Task: estimate the LAK on r2SCAN geometries result for a Ga atom (bonded to 5 O at 1.87 to 2.11 Å) in amorphous In-Ga-Zn oxide (In:Ga:Zn = 3:1:2) (defect-free, quenched sample 1) (remark: such values missed their lab check; a learned potential made the glass).
Answer: nuclear quadrupole coupling constant C_Q of ⁷¹Ga -14.9 MHz

Q: What does RPBE give for a 4-atom W cluster on θ-TaN(0001), with a full layer of NH in the places of the next N (lowest form found, unreacted with the surface) (remark: the same calculation in r2SCAN+rVV10 missed its lab check; rests on an intact structure that is metastable against reacting with the surface; a cluster reacted with the surface in this method; an idealized termination; the flat form isn't level)?
A: The energy gain per atom on clustering of isolated adatoms (positive if clustering is favourable) is 1.03 eV, the binding energy of one atom to the rest of the adsorbed cluster, relative to an isolated adatom (positive if bound) is 1.51 eV, the E/atom above the bulk metal is 3.05 eV, the average energy per atom needed to remove all atoms of the cluster from the surface to vacuum as free atoms is 4.60 eV and the fragmentation energy into adsorbed clusters of 2 and 2 atoms is 3.09 eV.

Task: estimate the r²SCAN result for an O atom (bonded to 3 Ga; 3.04 Å from the defect) at an O vacancy (charge +2; the missing O was bonded to 4 Ga; nearest metals Ga at 1.9 Å, Ga at 2.1 Å, Ga at 2.4 Å, Ga at 2.6 Å and Ga at 3.1 Å) in amorphous Ga2O3 (remark: such values missed their lab check; a learned potential made the glass).
Answer: ¹⁷O NMR quadrupolar coupling parameter C_Q 5.83 MHz and quadrupole asymmetry parameter η 0.18

Q: What does r²SCAN give for an O₂_i molecule in a-In-Ga-Zn-O at an In:Ga:Zn atomic ratio of 4:1:1 (vs. gas-phase O₂, Fermi level set to the CB edge, site by a void, relaxed structure for q = 0: triplet O₂, zero metal coordination on each O) (remark: a learned potential made the glass; not checked against measurements, and a related check on crystals missed; without dispersion; one site in one model; in a larger cell the conduction band may take its electrons)?
A: The formation energy at charge -2 is 0.23 eV.

Q: What does ωB97M-V//ωB97X-D3(BJ) give for the gas-phase dissociative electron attachment e⁻ + BH2I → BHI + H⁻ (remark: not checked against measurements)?
A: The 0 K thermochemical threshold energy is 3.71 eV.

Q: What does HSE06 give for wurtzite-type GaN with calcium substituted on 25% and hafnium on 25% of the cation sites (σ = 0, single SQS configuration, Ga₂₄Ca₁₂Hf₁₂N₄₈) (remark: not checked against measurements)?
A: The a lattice parameter is 3.457 Å and the cell length c is 5.310 Å.

Task: estimate the PBE0-D3(BJ)/SMD//B3LYP-D4 with no outer waters result for the ligand exchange [Au(H₂O)₂]⁺ + CH₄N₂S → [Au(CH₄N₂S)(H₂O)]⁺ + H₂O in water (ligand, in any protonation state: thiourea) (remark: the same calculation in ωB97M-V/SMD missed its lab check; the method's mean absolute error on like measurements is 8.8 log units).
Answer: log10 of the association constant at 25 °C 20.2

Q: What does scalar-relativistic r2SCAN give for the B–O pair (neutral atoms, isolated) (spin-polarized (unrestricted), lowest state found)?
A: The Nα − Nβ at R = 0.6 Å is 1, the Nα − Nβ at R = 0.7 Å is 1, the Nα − Nβ at R = 0.8 Å is 1, the Nα − Nβ at R = 0.9 Å is 1 and the Nα − Nβ at R = 1 Å is 1.

Task: estimate the ωB97M-V//ωB97X-D3(BJ) result for the gas-phase dissociation BCl3(thf)⁻ (rearranged) → BCl2(thf)⁻ (rearranged) + Cl (thf: tetrahydrofuran) (remark: not checked against measurements).
Answer: 0 K dissociation energy 5.32 eV

Q: What does LAK on r2SCAN geometries give for a Zn atom (bonded to 4 O; 3.74 Å from the defect) at an O vacancy (charge +2; the missing O was bonded to 2 In and 1 Zn; nearest metals Zn at 2.0 Å, In at 2.4 Å, In at 2.5 Å, In at 3.4 Å and In at 3.5 Å) in amorphous In-Ga-Zn oxide (In:Ga:Zn = 5:1:3) (remark: such values missed their lab check; a learned potential made the glass; the sign means little, as η is near 1)?
A: The ⁶⁷Zn quadrupole coupling constant (C_Q) is 20.7 MHz.

Q: What does CCSD(T)//PBE0-D3(BJ) give for the gas-phase reaction PCl2(OMe) → PCl2 + OMe (remark: not checked against measurements)?
A: The BDE at 298 K is 366.9 kJ mol⁻¹.

Task: estimate the r2SCAN on HSE06 geometries result for a substitutional Cd atom (Cd_Si) in diamond cubic Si (charge 0, spin 1, about C3v symmetry, nucleus: Si with 3 Si at 2.31 to 2.34 Å and 1 Cd at 2.57 Å, with the most spin, mean of 3 alike) (remark: the ground state is unsure; the isotropic part lacks core polarization).
Answer: ²⁹Si isotropic hf coupling (Axx + Ayy + Azz)/3 -40.2 MHz and A_dip(²⁹Si) (A∥ = A_iso + 2A_dip) -15.6 MHz

Q: What does CCSD(T)//ωB97X-D3(BJ) give for the loss of Br⁻ from MoCl₃Br on gas-phase electron attachment to leave neutral MoCl₃ (remark: not checked against measurements; some of this molecule's thresholds have a large triples correction)?
A: The 0 K thermochemical threshold energy is -0.52 eV.

Q: What does r2SCAN-D4//ωB97X-D3(BJ) give for the gas-phase dissociation BMe(OMe)2 → B(OMe)2 + CH3 (remark: not checked against measurements)?
A: The bond dissociation energy at 0 K is 4.17 eV.

Task: estimate the LAK result for B2 CuPd (remark: not checked against measurements).
Answer: SF, summed over both spins 27.8 Å⁻², average Fermi velocity 8.19 ×10⁵ m/s and density of states at the Fermi level 0.412 states/(eV atom)

Q: What does r²SCAN give for an O atom (bonded to 4 In at 2.09 to 2.24 Å) in amorphous oxide of In and Ga in the atomic ratio 3:1 (non-defective cell, melt-quench realization 4) (remark: such values missed their lab check; a learned potential made the glass)?
A: The ¹⁷O NMR quadrupolar coupling parameter C_Q is 1.78 MHz and the quadrupole asymmetry parameter η is 0.85.

Task: estimate the ωB97X-D3(BJ) result for gaseous RhCl(PF3)2⁻ (doublet, anion of: chlorobis(trifluorophosphine)rhodium).
Answer: rhodium–chlorine distance 2.353 Å, distance from central Rh to ligand P 2.111 Å, smallest ∠(Cl–Rh–P) 131 °, maximum Cl–Rh–P valence angle 136 ° and angle subtended at Rh by two P atoms 93 °

Q: What does ωB97X-D3(BJ) give for NbBr₅ + SiH₂Cl₂ → NbBr₄Cl + SiH₂BrCl (gas-phase ligand exchange)?
A: The d(Nb-Br) for the reacting bond of reactant 1 is 2.45 Å, the Nb-Br Mayer BO (reacting bond, reactant 1) is 1.16, the first reactant's Hirshfeld charge on niobium is 0.61 e, the Si–Cl interatomic distance for the bond undergoing reaction in the second reactant is 2.04 Å, the Mayer bond order in reactant 2 of the Si–Cl bond involved in the reaction is 1.18 and the Hirshfeld charge on Si in the second reactant is 0.35 e.

Q: What does RPBE//rev-vdW-DF2 give for the loss of one H atom from adsorbed CH₃NC(CH₃)NCH to the Al/Ni-terminated NiAl(110) surface, leaving CH₃NC(CH₃)NC* and H* (remark: not checked against measurements)?
A: The reaction energy with each species adsorbed separately is 0.03 eV.

Task: estimate the B3LYP-D4/C-PCM result for the intermediate in the aqueous cleavage of the Si-O bond of Si(CH3)2(OH)-OSiH3 (a cluster model of a low-k organosilicate) by water (helped by H3PO4) (3 further explicit waters, etchant at 1 mol/L, associative path; at this point: adduct).
Answer: Si–O distance to the leaving group 2.112 Å

Task: estimate the HSE06 result for N-doped amorphous Ga-Zn-O (one N_O, Ga:Zn = 2:1) (original local environment of the O site: 2 Ga at 1.94 and 2.13 Å, 2 Zn at 1.97 and 1.98 Å) (remark: a learned potential made the glass; not checked against measurements, and a related check on crystals missed; the RPA puts such levels lower in energy; one site in one model).
Answer: transition level ε(1+/1−) measured down from the CBM 1.91 eV

Task: estimate the rev-vdW-DF2//r2SCAN+rVV10 result for the reaction Hf(OiPr)4 → C12H27HfO4* + H* (by C-H scission; Hf(OiPr)4 = tetraisopropoxohafnium) at a full inhibitor layer of butanethiol (bound by BuSH → C4H9S* + ½ H2; 6.1 per nm²), less one molecule per cell, on clean (111) facet of Cu (surface cell area 1.48 nm²) (remark: not checked against measurements; an unconfirmed saddle).
Answer: transition-state energy referenced to the reactants at infinite separation 1.23 eV, Ea from the adsorbed state 2.00 eV and increase in TS energy caused by the inhibitor, relative to the uninhibited surface, each at its best site 1.63 eV

Q: What does HSE06 give for an Al-for-C substitution (Al_C) in 3C-SiC (space group No. 216) (q = +1, 2 unpaired spins) (remark: rough, as its electronic state depends on the k-points)?
A: The nearest-neighbor Al–Si distance is 2.23 Å, the Al–Si stretching force constant for the nearest Si atom is 14.2 eV/Å², the Al–Si distance (2nd to 4th nearest Si atoms) is 2.23 Å and the radial force constant kr between Al and each of the 2nd to 4th closest neighbouring Si atoms is 12.6 eV/Å².

Task: estimate the r²SCAN result for an O vacancy near the interface of amorphous HfO2 on amorphous InGaZn4O7 (1.8 Å into the amorphous InGaZn4O7 from interface 1, total charge +2, reaction: H in the O vacancy + H on a nearby anion → the vacancy + H2) (remark: one path at one site in one model; the reactants have a lower arrangement; not checked against measurements).
Answer: forward activation energy 0.95 eV and energy difference between final and initial states, E_f − Ei 0.82 eV

Q: What does ωB97M-V//ωB97X-D3(BJ) give for the product complex of the gas-phase ligand exchange Ir(acac)(CO)2 + SiCl4 → IrCl(CO)2 + SiCl3OC(CH3)(CHC(CH3)(O)) (singlet; acac: acetylacetonate) (remark: not checked against measurements)?
A: The enthalpy change from the free reactants at 298 K is -20.2 kJ mol⁻¹.

Task: estimate the r2SCAN+rVV10 result for the reaction Al (adatom) + Ga (top layer) → Al (top layer) + Ga (adatom) (incorporation of an adatom) on GaAs(110) clean surface (1.35 nm² supercell) (remark: includes a rearrangement of the surface).
Answer: Bader charge of the Al atom (as an adatom) 0.80 e and Bader charge of the Al atom (in the top layer) 1.75 e

Task: estimate the r2SCAN+rVV10 result for the reaction Hf(NEtMe)4 → Hf(NEtMe)3* + NEtMe* (Hf(NEtMe)4 = tetrakis(ethylmethylamido)hafnium) on 0.50 ML O/W(110) in the (2×1) phase (3-fold hollow sites) (surface cell area 1.13 nm²) (remark: not checked against measurements).
Answer: reaction energy before product desorption, relative to the separated reactants -3.35 eV

Task: estimate the r2SCAN (VASP) result for S solute atom at an P lattice site, coherent TB on (111), in InP (indium phosphide) (space group No. 216) (rotation twin, q = +1).
Answer: QTAIM charge of S in the site adjacent to the fault plane -0.9 e, d_min(S–In) at the site closest to the fault plane 2.663 Å, off-site shift Δr(S) at the site closest to the fault 0.00 Å, sulfur Bader net charge away from the fault (bulk-like site) -0.9 e, shortest nearest-neighbour distance d(S–In) at a site remote from the fault 2.664 Å and off-site shift Δr(S) at a site remote from the fault 0.00 Å

Task: estimate the transition-state theory on optB88-vdW//r2SCAN+rVV10 result for iodoethane adsorbed on amorphous Al2O3 with 7.2 OH per nm² (1.11 nm² cell) (remark: not checked against measurements; one patch of a glass that a learned potential made; the slab has a lower form).
Answer: kB T² d ln k_des/dT for molecular desorption at 250 °C 0.65 eV, common logarithm of k_des in s⁻¹ for the molecularly adsorbed species leaving intact at 150 °C 8.7, common logarithm of k_des in s⁻¹ for the molecularly adsorbed species leaving intact at 250 °C 10.2, common logarithm of k_des in s⁻¹ for the molecularly adsorbed species leaving intact at 350 °C 11.2 and common logarithm of k_des in s⁻¹ for the molecularly adsorbed species leaving intact at 450 °C 11.9

Task: estimate the r²SCAN result for interstitial O at the metastable form of the coincidence interface of C54 TiSi2(001) with N-terminated wurtzite AlN(000-1) (most stable site, one solute atom per 0.79 nm², matched at 4:9 surface cells, rotated by 0.1°, AlN strained by 2.5% and 1.9%, with a the shortest axis and c the longest) (remark: an idealized interface, with no sites tried inside the AlN; the clean interface may be only metastable).
Answer: d_min(O-Si) at the O solute 1.75 Å, d_min(O-Ti) at the O solute 2.05 Å, net atomic charge of the O solute (Bader) -1.51 e and volume of the Voronoi polyhedron around the O solute 11.4 Å3

Q: What does PBE0-D3(BJ)//ωB97X-D3(BJ) give for the gas-phase dissociative electron attachment e⁻ + SnMe(OH)3 → SnMe(OH)2 + OH⁻ (remark: not checked against measurements)?
A: The 0 K thermochemical threshold energy is 2.19 eV.

Task: estimate the r2SCAN+rVV10 result for the 180° domain wall on (100) in polar orthorhombic (Pca21) HfO2 (with the tetragonal pattern reversed and the polar layers in register).
Answer: d_mean(Hf) inside a domain 2.143 Å, mean Hf bond length at the domain wall 2.154 Å and Hf mean bond length (moving domain wall, transition state) 2.144 Å